First-principles data

## Ac6NpO12 (space group R-3)
r²SCAN shifted to the HSE06 gap results
index of refraction at 589 nm for light polarized perpendicular to the c-axis: 2.03
refractive index nc at 589 nm: 1.99